## Ge(111), with one H on each top Ge atom, etch step (*Ge)GeF3 + HF(g) + HF(g) → *GeH + GeF4(g) + HF(g) (HF breaking the last Ge-Ge back bond, with a second HF as the proton's relay; once the site has reacted with 2 HF), 1.25 nm² cell
r2SCAN+rVV10 results
remark: may include the relief of strain in an etched pit; other bonds change too; the product probably lies well above its usual form
ZPE contribution to the overall reaction energy (reactants and products both separated): -0.03 eV

## (100)-oriented MgO with a clean surface, ligand transfer O* + NbCl5 → O-NbCl4* + Cl*, which hands Cl to a top Mg atom (originally bonded to 5 O), 1.41 nm² cell
r2SCAN+rVV10 results
remark: the ligand ends on another atom
reaction ZPE change, ΔZPE_rxn (product minus separated reactants): 0.03 eV

## 4H-SiC(000$\bar{1}$) with one H on each top C atom, etch step (*Si)3CH + F(g) → (*Si)3C• + HF(g) (F• taking H), 0.98 nm² cell
r2SCAN+rVV10 results
remark: on the hexagonally stacked one of this polytype's two terraces
zero-point contribution to the reaction energy with reactants and products both at infinite separation: -0.04 eV

## (2×1) Si(100) with one chlorine atom chemisorbed on each atom of the surface dimers, etch step (*Si)2(*SiCl)SiCl → the surface without it + SiCl2(g) (SiCl2 leaving, with its neighbour's Cl; doped with P; P in place of a subsurface Si, two bonds from the site), 1.18 nm² cell
r2SCAN+rVV10 results
remark: a state is metallic, and so sensitive to the k-mesh; for the first to leave a perfect terrace; for very heavy doping, and the dopant's effect is uncertain by about 0.1 eV
zero-point contribution to the reaction energy, to separated products: -0.12 eV

## adsorbate-free diamond(100)-(2×1) with symmetric dimers, etch step NF3(g) → F (on 1 C) + NF2 (near the surface, with no covalent bond to it) (NF3 breaking its N-F bond), 1.01 nm² cell
r2SCAN+rVV10 results
remark: a structure isn't fully relaxed; r2SCAN+rVV10's magnetism here may be an artefact
ΔE$_{ZPE}$ for forming the product from the separated reactants: 0.01 eV

## pristine monoclinic ZrO$_{2}$($\bar{1}$11), ligand transfer O* + PCl3 → O-PCl2* + Cl*, which hands Cl to a top Zr atom (originally bonded to 6 O), 1.33 nm² cell
r2SCAN+rVV10 results
remark: other bonds change too
reaction ZPE change, ΔZPE_rxn (product minus separated reactants): 0.06 eV

## clean a-HfO$_{2}$, etch step *HfBr + HBr(g) → *HfBr-Br + H (on 1 O) (HBr splitting its H-Br bond; once the site has reacted with 1 HBr), 1.19 nm² cell
r2SCAN+rVV10 results
remark: one patch of a glass that a learned potential made; the product is barely a minimum
reaction ZPE change, ΔZPE_rxn (product minus separated reactants): 0.09 eV

## bare Pt(111) surface, reaction Ta(NMe2)5 → Ta(NMe2)4* + NMe2* (dissociative adsorption), 1.07 nm² cell
r2SCAN+rVV10 results
remark: its electronic state is in doubt
difference in zero-point energy between the product and the separated reactants (product minus reactants): -0.05 eV

## amorphous-phase LaAlO$_{3}$, reaction La-O + H2 → La-H + H-O of one molecule with one La-O bond, at one 2.4 Å bond picked for a low transition state, with the attacked La bonded to 7 O, and the leaving O to 1 Al and 2 La at angles of 102° and 125° to the bond
r2SCAN+rVV10 results
remark: a learned potential made the glass; other bonds change too
ZPE-corrected minus uncorrected reaction energy (both measured from the free gas and the empty glass): 0.20 eV

## (110)-oriented InAs with a clean surface, etch step (*As)(*AsCl)(*Cl)2InCl → the surface without it + InCl3(g) (InCl3 leaving; once the site has reacted with 3 Cl2), 1.57 nm² cell
r2SCAN+rVV10 results
zero-point contribution to ΔE$_{rxn}$ to the separated products: -0.03 eV

## bare GaP(110), etch step (*P)2(*PCl)GaCl → the surface without it + GaCl(g) (GaCl leaving; once the site has reacted with 1 Cl2), 1.25 nm² cell
r2SCAN+rVV10 results
zero-point contribution to ΔE$_{rxn}$ to the separated products: -0.07 eV

## amorphous-phase In$_{2}$O$_{3}$, reaction In-O + CH3OH → In-OCH3 + H-O of one molecule with one In-O bond, at one 2.24 Å bond picked for a low transition state, with the attacked In bonded to 5 O, and the leaving O to 4 In at angles of 97°, 101° and 135° to the bond
r2SCAN+rVV10 results
remark: a learned potential made the glass; other bonds change too; the molecule falls apart with no barrier
ZPE-corrected minus uncorrected reaction energy (both measured from the free gas and the empty glass): 0.16 eV

## a-Si:H with 10 at.% H (H$_{12}$Si$_{108}$ model), reaction Si-H + NH3 → Si-NH2 + H2 of one molecule with one Si-H bond, at one 1.5 Å bond picked as typical, with the attacked Si bonded to H at 1.50, Si at 2.33, Si at 2.35 and Si at 2.48 Å, and the leaving H to 1 Si
r2SCAN+rVV10 results
remark: a learned potential made the glass; some cells of the glass have a lower form
ZPE correction to the reaction energy (relative to the free gas and the empty glass, by-product removed to the gas phase): -0.16 eV

## hydroxylated α-Al2O3(0001), with 15.3 bridging OH per nm², reaction O-H* + Al(acac)3 → O-Al(acac)2* + Hacac (first ligand exchange), 1.37 nm² cell
r2SCAN+rVV10 results
remark: other bonds change too
zero-point contribution to the reaction energy, with reactants and products each at infinite separation: -0.03 eV

## silicon-rich amorphous SiN:H network in which H makes up 13% of the atoms (Si$_{52}$N$_{56}$H$_{16}$ cell), reaction Si-Si + HCl → Si-Cl + H-Si of one molecule with one Si-Si bond, at one 2.6 Å bond picked for a low product, with the attacked Si bonded to 2 N and 2 Si, and the leaving Si to 1 N and 3 Si at angles of 109°, 112° and 126° to the bond
r2SCAN+rVV10 results
remark: the glass is a bond-switching model; the molecule splits at another bond first
ZPE-corrected minus uncorrected reaction energy (both measured from the free gas and the empty glass): 0.08 eV

## Cl-terminated Si$_{0.5}$Ge$_{0.5}$(100)-(2×1) with one Cl per dimer atom, etch step (*Si)SiCl3 + *Ge-Cl → *Si-*Ge + SiCl4(g), where the two that stay were already bonded before the step (SiCl4 leaving, with a neighbour's Cl; once the site has reacted with 2 Cl2), at the Si that starts bonded to Cl at 2.05, Cl at 2.05, Cl at 2.06 and Si at 2.46 Å, whose 2.46 Å bond breaks, 1.22 nm² cell
r2SCAN+rVV10 results
remark: includes the strain of a crowded layer; may include the relief of strain in an etched pit; one random arrangement of the alloy
zero-point contribution to the reaction energy, to separated products: -0.04 eV

## amorphous TeO2, reaction Te-O + NH3 → Te-NH2 + H-O of one molecule with one Te-O bond, at one 1.99 Å bond picked as typical, with the attacked Te bonded to 4 O, and the leaving O to 2 Te at an angle of 126° to the bond
r2SCAN+rVV10 results
remark: a learned potential made the glass; other bonds change too
ZPE-corrected minus uncorrected reaction energy (both measured from the free gas and the empty glass): 0.11 eV

## amorphous-phase La$_{2}$Si$_{2}$O$_{7}$, reaction La-O + H2 → La-H + H-O of one molecule with one La-O bond, at one 2.43 Å bond picked as typical, with the attacked La bonded to 8 O, and the leaving O to 1 Si and 2 La at angles of 108° and 157° to the bond
r2SCAN+rVV10 results
remark: a learned potential made the glass; other bonds change too; the attacked bond doesn't fully break
ZPE-corrected minus uncorrected reaction energy (both measured from the free gas and the empty glass): 0.23 eV

## clean β-Ga$_{2}$O$_{3}$(010), ligand transfer O* + CCl4 → O-CCl3* + Cl*, which hands Cl to a top Ga atom (originally bonded to 3 O), 1.37 nm² cell
r2SCAN+rVV10 results
remark: includes a rearrangement of the surface; the surface is metastable, as it has a lower form
reaction ZPE change, ΔZPE_rxn (product minus separated reactants): 0.05 eV

## adsorbate-free θ-phase TaN(0001) ending in Ta, etch step CCl4(g) → CCl (on 3 Ta) + 3 Cl (each on 3 Ta) (CCl4 breaking its C-Cl bond), 0.89 nm² cell
r2SCAN+rVV10 results
remark: its electronic state is in doubt; the surface is metastable, as it has a lower form
reaction ZPE change, ΔZPE_rxn (product minus separated reactants): 0.02 eV

## TiN(111) surface with every next-layer N site occupied by NH, reaction N-TiCl3* + NH → N-TiCl2(NH)* + Cl (ligand's substitution by a radical; following N-H* + TiCl4 → N-TiCl3* + HCl; the grafted Ti is bonded to one N and two NH of the surface), 0.93 nm² cell
r2SCAN+rVV10 results
ΔE$_{ZPE}$ of the overall reaction, from separated reactants to separated products: 0.12 eV

## AlN (10$\bar{1}$0) surface, otherwise clean, reaction Mg(C5H5)2(g) + NH2* → NH(MgC5H5)* + C5H6(g) (exchange with a surface group; the two bonds swap partners) at a surface Al atom, a neighbouring N bears H, 1.23 nm² cell
r2SCAN+rVV10 results
ΔE$_{ZPE}$ of the overall reaction, from separated reactants to separated products: -0.04 eV

## amorphous Si$_{3}$N$_{4}$ functionalized with NH$_{2}$ (4.3/nm²) and NH (4.3/nm²), etch step (*N)3Si(NH2) + HF(g) + NH3(g) → (*N)3SiF + NH3(g) + NH3(g) (HF replacing NH2, with NH3 as the proton's relay), at the Si that starts bonded to N at 1.73, N at 1.73, N at 1.79 and N at 1.79 Å, whose 1.73 Å bond breaks, 1.16 nm² cell
r2SCAN+rVV10 results
remark: its edge-sharing tetrahedra may be unusually reactive; one patch of a glass that a learned potential made; one site of one small amorphous model; the surface is metastable, as it has a lower form
ZPE contribution to the overall reaction energy (reactants and products both separated): 0.03 eV

## α-cristobalite SiO2(101) with 4.9 single silanols per nm², reaction O-Ta(NMe2)4* + OH → O-Ta(NMe2)3(OH)* + NMe2 (ligand's substitution by a radical; following O-H* + Ta(NMe2)5 → O-Ta(NMe2)4* + HNMe2; the grafted Ta is bonded to one O of the surface), 1.63 nm² cell
r2SCAN+rVV10 results
ΔE$_{ZPE}$ of the overall reaction, from separated reactants to separated products: 0.02 eV